Q: What does PET-OMat-S (machine-learned potential) give for HfTi2NiSi4 [Pm] (+1.5% biaxial strain in the (100) plane)?
A: The strain energy per atom is 3.705 meV/atom and the mean in-plane stress (negative in compression) is 2.572 GPa.

Q: What does DFT (LDA) give for 1T-TiS<sub>2</sub> [No. 164] ((0001) in-plane biaxial strain of +2%, no out-of-plane cell relaxation)?
A: The strain energy per atom is 8.407 meV/atom and the mean in-plane stress (negative in compression) is 3.696 GPa.

Task: estimate the DFT (PBEsol) result for Cd2STe [Cm] (+1% biaxial strain in the (010) plane).
Answer: strain energy per atom 1.150 meV/atom and mean in-plane stress (negative in compression) 0.748 GPa

Task: estimate the DFT (PBE) result for Ge<sub>7</sub>Si [No. 25] (under biaxial strain of -3% in the (100) plane).
Answer: strain energy per atom 20.22 meV/atom and mean in-plane stress (negative in compression) -4.771 GPa

Task: estimate the PET-MAD-S 1.6 (machine-learned potential) result for InGa<sub>2</sub>Al<sub>2</sub>Sb<sub>5</sub> [No. 160] (under biaxial strain of +2% in the (0001) plane).
Answer: strain energy per atom 7.534 meV/atom and mean in-plane stress (negative in compression) 1.969 GPa

Task: estimate the DFT (PBEsol) result for TaNb<sub>3</sub>O<sub>8</sub> [No. 65] (under biaxial strain of +2% in the (001) plane) (remark: doubtful).
Answer: strain energy per atom 11.59 meV/atom

Task: estimate the EAM (force field) result for Fe<sub>3</sub>Co<sub>2</sub>Ni [No. 65] (ε_[100] = +3%, uniaxial) (remark: doubtful: it relaxed to a cell whose proportions differ from the given one's by over 8%).
Answer: strain energy per atom 4.680 meV/atom and applied uniaxial stress (σ > 0 for tension) 4.571 GPa

Task: estimate the CHGNet 0.3.0 (machine-learned potential) result for Y<sub>3</sub>GeN<sub>3</sub>O<sub>2</sub> [No. 42] (under biaxial strain of -0.75% in the (001) plane).
Answer: strain energy per atom 0.909 meV/atom and mean in-plane stress (negative in compression) -1.501 GPa

Q: What does GFN1-xTB (tight binding) give for HfTi<sub>3</sub>O<sub>8</sub> [No. 8] (under +6.75% shear between [100] and [010])?
A: The strain energy per atom is 5.635 meV/atom and the shearing stress (τ) is 2.423 GPa.

Task: estimate the DFT (PBE) result for 2H-SiGe (under biaxial strain of -0.8% in the (0001) plane).
Answer: strain energy per atom 1.672 meV/atom and mean in-plane stress (negative in compression) -1.532 GPa

Task: estimate the DFT (PBE) result for Ca2SeSO6 [Pmn21] (+3.6% biaxial strain in the (001) plane, other dimensions held).
Answer: strain energy per atom 12.19 meV/atom and mean in-plane stress (negative in compression) 3.616 GPa

Task: estimate the PET-MAD-S 1.6 (machine-learned potential) result for La<sub>5</sub>Si<sub>3</sub> [No. 140] (under +3.6% shear between [100] and [001]).
Answer: strain energy per atom 3.160 meV/atom and shearing stress (τ) 1.010 GPa

Task: estimate the PET-OMAD-S (machine-learned potential) result for SrHfC<sub>3</sub>N<sub>6</sub> [No. 146] (under +2.25% shear between [0001] and [1-100]).
Answer: strain energy per atom 0.592 meV/atom and shearing stress (τ) 0.532 GPa

Q: What does DFT (PBEsol) give for WMoO<sub>6</sub> [No. 103] (under biaxial strain of +1% in the (001) plane)?
A: The strain energy per atom is 0.561 meV/atom and the mean in-plane stress (negative in compression) is 1.323 GPa.

Task: estimate the DFT (PBEsol) result for Hg<sub>2</sub>Zn<sub>3</sub>SeTe<sub>4</sub> [No. 44] (under biaxial strain of +3% in the (001) plane) (remark: doubtful).
Answer: strain energy per atom 8.172 meV/atom

Q: What does PET-OMAD-S (machine-learned potential) give for hexagonal-diamond Ge [P63/mmc] (-2.25% uniaxial strain along [11-20])?
A: The strain energy per atom is 4.305 meV/atom and the applied uniaxial stress (σ > 0 for tension) is -2.676 GPa.

Q: What does PET-OMAD-S (machine-learned potential) give for Sc<sub>2</sub>AlIn<sub>3</sub>N<sub>6</sub> [No. 12] (under +3.38% shear between [100] and [010])?
A: The strain energy per atom is 4.970 meV/atom and the shearing stress (τ) is 4.126 GPa.

Q: What does MACE-MPA-0+D3(BJ) (machine-learned potential) give for Sn<sub>2</sub>SSe<sub>3</sub> [No. 164] (under biaxial strain of +1.5% in the (0001) plane)?
A: The strain energy per atom is 4.246 meV/atom and the mean in-plane stress (negative in compression) is 1.764 GPa.

Q: What does PET-OMat-S (machine-learned potential) give for Be<sub>4</sub>La<sub>2</sub>YScO<sub>10</sub> [No. 1] (ε_[001] = -3%, uniaxial)?
A: The strain energy per atom is 3.655 meV/atom and the applied uniaxial stress (σ > 0 for tension) is -3.281 GPa.

Task: estimate the DFT (PBEsol) result for IrNiGeSi [Pmc21] (+3.6% uniaxial strain along [001], other dimensions held) (remark: doubtful).
Answer: strain energy per atom 17.71 meV/atom

Task: estimate the MACE-MPA-0 (machine-learned potential) result for Hf<sub>2</sub>NbN<sub>3</sub> [No. 139] (ε_[001] = +2.4%, uniaxial).
Answer: strain energy per atom 8.065 meV/atom and applied uniaxial stress (σ > 0 for tension) 8.923 GPa

Q: What does PET-OMAD-S (machine-learned potential) give for YSc<sub>2</sub>AlN<sub>4</sub> [No. 8] (under biaxial strain of -0.75% in the (100) plane)?
A: The strain energy per atom is 1.803 meV/atom and the mean in-plane stress (negative in compression) is -3.330 GPa.

Task: estimate the PET-OMat-S+D3(BJ) (machine-learned potential) result for Zn<sub>2</sub>SeTe [No. 6] (under biaxial strain of -2.25% in the (001) plane).
Answer: strain energy per atom 9.155 meV/atom and mean in-plane stress (negative in compression) -2.683 GPa

Task: estimate the PET-MAD-S 1.6 (machine-learned potential) result for Cu2S [I41/amd] (+2.25% biaxial strain in the (001) plane, other dimensions held).
Answer: strain energy per atom 8.382 meV/atom and mean in-plane stress (negative in compression) 3.772 GPa

Task: estimate the DFT (r2SCAN) result for Ti<sub>6</sub>AlSiC<sub>4</sub> [No. 187] (under biaxial strain of +2% in the (0001) plane).
Answer: strain energy per atom 11.83 meV/atom and mean in-plane stress (negative in compression) 7.709 GPa

Task: estimate the PET-MAD-S 1.6 (machine-learned potential) result for RuGe<sub>2</sub> [No. 64] (under biaxial strain of +2% in the (001) plane).
Answer: strain energy per atom 6.417 meV/atom and mean in-plane stress (negative in compression) 3.227 GPa

Task: estimate the EAM (force field) result for Fe<sub>9</sub>CoPt<sub>2</sub> [No. 10] (under +3.6% shear between [001] and [010]).
Answer: strain energy per atom 4.884 meV/atom and shearing stress (τ) 3.767 GPa

Task: estimate the PET-OMAD-S+D3(BJ) (machine-learned potential) result for Li<sub>3</sub>OCl [No. 221] (under biaxial strain of +0.75% in the (111) plane).
Answer: strain energy per atom 0.518 meV/atom and mean in-plane stress (negative in compression) 1.063 GPa

Task: estimate the SevenNet-0+D3(BJ) (machine-learned potential) result for hexagonal BaTiS<sub>3</sub> [No. 194] (ε_[1-100] = +1%, uniaxial).
Answer: strain energy per atom 0.424 meV/atom and applied uniaxial stress (σ > 0 for tension) 0.606 GPa

Q: What does SevenNet-0 (machine-learned potential) give for MgInAlO<sub>4</sub> [No. 160] (ε_[1-100] = +1%, uniaxial)?
A: The strain energy per atom is 0.534 meV/atom and the applied uniaxial stress (σ > 0 for tension) is 1.490 GPa.

Q: What does SevenNet-l3i5 (machine-learned potential) give for CaPd2As2 [I4/mmm] (+1% biaxial strain in the (001) plane)?
A: The strain energy per atom is 0.791 meV/atom and the mean in-plane stress (negative in compression) is 0.655 GPa.

Q: What does PET-OMat-S (machine-learned potential) give for Hg4Zn2Se3Te3 [Pm] (+3% biaxial strain in the (100) plane)?
A: The strain energy per atom is 10.91 meV/atom and the mean in-plane stress (negative in compression) is 1.821 GPa.